Computed values

compound, symmetry, system, functional, remark, result
cubic Sm₃InN, Pm-3m, -, DFT-r2SCAN, -, electronic density of states near the Fermi level (within about 0.4 eV) 1.930 states/eV per atom; DOS spin polarization near EF 63.41 %; largest atomic spin magnetic moment 5.255 μB
rhombohedral GaAlNP, R3m, -, PBE+D3(BJ), -, electronic density of states near the Fermi level (within about 0.4 eV) 0.168 states/eV per atom
312 MAX phase Ti₃C₂Ge, -, -, PW91, -, electronic density of states near the Fermi level (within about 0.4 eV) 0.319 states/eV per atom
Ni2AlO4, I41/amd, -, DFT (LDA), not the ground state; doubtful, electronic density of states near the Fermi level (within about 0.4 eV) 0.528 states/eV per atom
Nb₄C₃Si MAX phase, -, "Hf-on-Nb substitution (3-fold site), 12.5% Hf substitution", vdW-DF2, doubtful, electronic density of states near the Fermi level (within about 0.4 eV) 0.374 states/eV per atom
orthorhombic FeCo₂Sn₃, Pmma, -, DFT-PBE, -, electronic density of states near the Fermi level (within about 0.4 eV) 0.903 states/eV per atom; DOS spin polarization near EF -25.79 %; largest atomic spin magnetic moment 1.731 μB
trigonal TaNb₂C₃, P-3m1, -, rSCAN, -, electronic density of states near the Fermi level (within about 0.4 eV) 0.331 states/eV per atom
TiTaCN, R3m, -, DFT-PBEsol, -, electronic density of states near the Fermi level (within about 0.4 eV) 0.324 states/eV per atom
cubic NbCo₂, Fd-3m, "Pt-on-Co substitution, substituted fraction x = 1/16", DFT-PBEsol, -, electronic density of states near the Fermi level (within about 0.4 eV) 1.499 states/eV per atom
monoclinic Ti₅MoIr₆, Pm, -, DFT-PBE, -, electronic density of states near the Fermi level (within about 0.4 eV) 0.730 states/eV per atom
cubic Nb₆PbSn, Pm-3, -, DFT-PBE, "doubtful: the average over energy may be far from the value at the Fermi level itself, and can even change the other way", electronic density of states near the Fermi level (within about 0.4 eV) 1.051 states/eV per atom
FeNi5O6, C2/m, "Cu substituting for Ni (site 1 of 3), 1 in 10", DFT-PBE, not the ground state; doubtful, electronic density of states near the Fermi level (within about 0.4 eV) 0.594 states/eV per atom; DOS spin polarization near EF -33.45 %; total magnetic moment per cell 25.12 μB
rhombohedral W₃Mo, R-3m, "Cr-on-Mo substitution, biaxial ε∥ = +1% in (0001) ({111} in cubic indices), 12.5% Cr", PW91, doubtful, electronic density of states near the Fermi level (within about 0.4 eV) 0.557 states/eV per atom
MoSTe, P3m1, "I substituting for Te (site 4 of 4), 8.33% I", DFT (LDA), -, electronic density of states near the Fermi level (within about 0.4 eV) 0.180 states/eV per atom
rhombohedral BaPtZnGa, R3m, "neutral Ba monovacancy, calculated in a cell of 32 atoms", DFT-r2SCAN, doubtful, electronic density of states near the Fermi level (within about 0.4 eV) 0.416 states/eV per atom
orthorhombic NbW₃S₈, Pmm2, "neutral W monovacancy (site 2 of 3), calculated in a cell of 24 atoms", rev-vdW-DF2, -, electronic density of states near the Fermi level (within about 0.4 eV) 0.553 states/eV per atom
TaNbS₄, -, atomically thin sheet, WC, -, electronic density of states near the Fermi level (within about 0.4 eV) 0.487 states/eV per atom
trigonal Li, P-3m1, -, DFT-PBE, -, electronic density of states near the Fermi level (within about 0.4 eV) 0.471 states/eV per atom
tetragonal SnTe₂, I4₁/amd, -, rev-vdW-DF2, -, electronic density of states near the Fermi level (within about 0.4 eV) 0.696 states/eV per atom
Ag3Sb, Pmm2, "Zn substituting for Ag (site 3 of 3), 1 in 24", DFT-r2SCAN, -, electronic density of states near the Fermi level (within about 0.4 eV) 0.251 states/eV per atom
rhombohedral Ti₇WC₄, R3m, "neutral C self-interstitial, calculated in a cell of 24 atoms", DFT-PBEsol, -, electronic density of states near the Fermi level (within about 0.4 eV) 0.495 states/eV per atom
triclinic Ir₃Te₄Se₄, P-1, "P-on-Se substitution (3-fold site), substituted fraction x = 1/12", DFT-PBEsol, -, electronic density of states near the Fermi level (within about 0.4 eV) 0.359 states/eV per atom
K2Ba3Ca3, R3m, -, DFT-PBE, -, electronic density of states near the Fermi level (within about 0.4 eV) 1.467 states/eV per atom
tetragonal VSi₅C₆, P-4m2, "Sb-on-Si substitution (site 3 of 3), 20% Sb substitution", DFT (LDA), -, electronic density of states near the Fermi level (within about 0.4 eV) 0.331 states/eV per atom
cubic Ti₄Co₇Ge₆, Im-3m, -, DFT-r2SCAN, -, electronic density of states near the Fermi level (within about 0.4 eV) 0.581 states/eV per atom
rhombohedral InGaNSb, R3m, -, DFT-PBE, -, electronic density of states near the Fermi level (within about 0.4 eV) 0.231 states/eV per atom
TaWMo2S8, P3m1, "neutral S vacancy (site 2 of 8), 36-atom cell", optB88-vdW, -, electronic density of states near the Fermi level (within about 0.4 eV) 0.164 states/eV per atom
orthorhombic Ta₂WMoP₄, Amm2, "neutral C interstitial, calculated in a cell of 24 atoms", r²SCAN+D3(BJ)-ATM, -, electronic density of states near the Fermi level (within about 0.4 eV) 0.303 states/eV per atom
hexagonal VMoN₂, P-6m2, "neutral N self-interstitial, calculated in a cell of 32 atoms", PW91, -, electronic density of states near the Fermi level (within about 0.4 eV) 0.478 states/eV per atom
Hf2CN, P-3m1, -, RPBE, -, electronic density of states near the Fermi level (within about 0.4 eV) 0.291 states/eV per atom
cubic TaNbCo₄, F-43m, "Zn-on-Co substitution, substituted fraction x = 1/16", DFT-PBE, -, electronic density of states near the Fermi level (within about 0.4 eV) 1.390 states/eV per atom
Ag, Fm-3m, "Zn substituting for Ag, 1 in 27", DFT-PBE, doubtful, electronic density of states near the Fermi level (within about 0.4 eV) 0.256 states/eV per atom